First-principles data

PW6B95-D3(BJ)//ωB97X-D3(BJ) gives the product complex of the gas-phase abstraction Ni(tmeda)Cl2 + O → Ni(CH3N(CH3)CH2CHN(CH3)CH3)Cl2 + OH (triplet; tmeda: tetramethylethylenediamine) (remark: not checked against measurements) a 298 K enthalpy referenced to the isolated reactants of -293.5 kJ mol⁻¹.
PW6B95-D3(BJ)//ωB97X-D3(BJ) predicts that the precursor complex in the gas-phase ligand metathesis of WH2(O)F2 with AlH3 giving WH3(O)F and AlH2F (in the singlet electronic state) (remark: not checked against measurements) has a 298 K enthalpy referenced to the isolated reactants of -156.0 kJ mol⁻¹.